SiCl4/Mo(110), clean surface, coverage 0.89 per nm², reacted: split into SiCl (on Mo) and 3 × Cl (on Mo), 3 Si-Cl bonds opened
functional: vdW-DF2
remark: the same calculation in r2SCAN+rVV10 missed its lab check; other products may be lower
adsorption energy with surface reaction, referenced to the gas-phase molecule (exothermic negative): -4.55 eV

substitutional Cu on the Ru site of the Σ9(221)[1-10] symmetric tilt grain boundary in CsCl-type RuAl, 1.25 solutes per nm² of boundary
functional: DFT (PBEsol)
remark: not checked against measurements
ΔE_seg, most stable site, referenced to the like site in bulk RuAl (negative for binding): -0.17 eV

loss of one H atom from adsorbed CH3NH2 to the Ni/Si-terminated NiSi(111) surface, leaving CH3NH* and H*
functional: harmonic transition-state theory on r2SCAN+rVV10//rev-vdW-DF2
remark: the same calculation in rev-vdW-DF2 missed its lab check on barriers
log10 of the rate constant of the forward reaction in s⁻¹ at 200 °C: 5.6
log10 of the rate constant of the forward reaction in s⁻¹ at 300 °C: 6.9
log10 of the rate constant of the forward reaction in s⁻¹ at 400 °C: 7.8
lg(k_rev/s⁻¹) at 300 °C, site-normalised, unit coverages: 1.3
log10 γ at 300 °C, γ = reaction probability per gas-surface collision: 0.0

organosilicate glass (SiCOH) with CH2 as a quarter of its bridges (modelled as Si32C16O48H32), one triplet O2 molecule, at one cell's lowest site, centred 2.33 Å from the nearest atom of the undisturbed glass, closest contact O to H 2.52 Å, at rest
functional: r2SCAN+rVV10
remark: the glass is a bond-switching model; the search can miss sites where the gas takes an electron or reacts
net Bader charge on the molecule: -0.03 e
molecular spin population as a fraction of that of the isolated molecule: 0.99
molecular bond length: 1.224 angstrom
Δr_max of the host atoms: 0.21 angstrom
ΔE_strain of the amorphous host: 0.02 eV

Ru3Al2B2 in Cmmm, r2SCAN structure, axes c < a < b
functional: PBEsol + Boltzmann transport with a constant mean free path
remark: not checked against measurements
transverse ordinary magnetoresistance Δρ/ρ0 (three-axis mean, B × mean free path = 100 T·nm): 0.88 %
transverse ordinary magnetoresistance Δρ/ρ0 (three-axis mean, B × mean free path = 1000 T·nm): 34 %
orbital Δρ/ρ (B ∥ I, three-axis average, Bℓ = 100 T nm): 0.28 %
orbital Δρ/ρ (B ∥ I, three-axis average, Bℓ = 1000 T nm): 7.7 %

amorphous In-Ga-Zn-O (In:Ga:Zn = 5:1:3), In atom (bonded to 6 O; 3.84 Å from the defect) at interstitial H (charge -1; as H on metal; nearest metals In at 1.8 Å, Zn at 1.9 Å, In at 2.7 Å, Zn at 2.8 Å and Zn at 3.6 Å)
functional: HSE06 on r2SCAN geometries
remark: such values missed their lab check, which had only other elements; a learned potential made the glass; usually not the lowest form at this charge
quadrupole coupling constant C_Q of ¹¹⁵In: 260 MHz

amorphous InGaZnO4 quenched at 270 K/ps, O vacancy (charge +1; the missing O was bonded to 1 Ga and 2 Zn; nearest metals Ga at 1.6 Å, Zn at 2.0 Å, Zn at 2.4 Å, Ga at 2.7 Å and Ga at 2.7 Å)
functional: DFT (r2SCAN)
remark: not checked against measurements; a learned potential made the glass; this form is never the stable one in HSE06
standard deviation of the full EPR spectrum due to In, Ga and H hyperfine splittings: 79.3 mT
RMS field spread σB of the whole In, Ga and H EPR hyperfine pattern about its center of gravity (largest single-nucleus contribution excluded): 12.0 mT
participation ratio P of the spin distribution (~170-atom cell, whole cell = 1): 0.039

loss of one O atom from adsorbed CH3CCHC(CH3)O to the Al/Ni-terminated NiAl(110) surface, leaving CH3CCHCCH3* and O*
functional: rev-vdW-DF2
remark: not checked against measurements
surface reaction energy ΔE, each adsorbate in its own cell: -0.31 eV

benzotriazole adsorbed on bare α-Al2O3(0001), molecularly adsorbed at 0.73 per nm²
functional: rev-vdW-DF2//r2SCAN+rVV10
adsorption energy E_ads (negative = exothermic): -1.90 eV

MeNH2 adsorbed on α-cristobalite SiO2(101) with 4.9 single silanols per nm², molecularly adsorbed at 0.61 per nm²
functional: rev-vdW-DF2//r2SCAN+rVV10
remark: the same calculation in r2SCAN+rVV10 missed its lab check
adsorption energy E_ads (negative = exothermic): -0.86 eV

entrance complex for the ScCl2 + SiH3Cl abstraction channel of the gas-phase ScCl3 + SiH3 reaction, doublet spin state
functional: r2SCAN-D4//ωB97X-D3(BJ)
remark: not checked against measurements
enthalpy relative to the separated reactants at 298 K: -50.8 kJ mol⁻¹

bare (0001) face of ruthenium, inhibitor layer of (diethylamino)trimethylsilane (bound by SiMe3(NEt2) → SiC7H18N* + ½ H2), grafting density 0.6 molecules/nm², 1.57 nm² simulation cell
functional: r2SCAN+rVV10
remark: a molecule has in effect broken
E_vac − EF: 3.97 eV

rhodium silicide in P213, Rh self-interstitial
functional: RPBE + dilute-defect thermodynamics
remark: not checked against measurements
effective energy of formation of the defect at low temperature, stoichiometric crystal: 3.93 eV

HfO2:(Y,F) in the polar Pca2₁ phase, 6.25% cation-site Y and 3.12% anion-site F, zero stress, one Hf30Y2O62F2 special quasirandom structure (SQS)
functional: r2SCAN+rVV10
remark: not checked against measurements
Hill bulk modulus, BH: 222 GPa
GH: 115 GPa

gaseous bis(dimethylamino)silane (SiH2(NMe2)2), C atom (bonded to 3 H and N; one of 4 alike), in the isolated-molecule limit
functional: r2SCAN on r2SCAN+rVV10 geometries
ground-state Bader charge of C: 0.42 e
Bader charge of C with the core hole (hole charge included): -0.76 e

gas-phase dissociation Al(iPr)Cl⁻ → AlCl + iPr⁻
functional: ωB97M-V//ωB97X-D3(BJ)
remark: not checked against measurements
dissociation energy at 0 K: 2.83 eV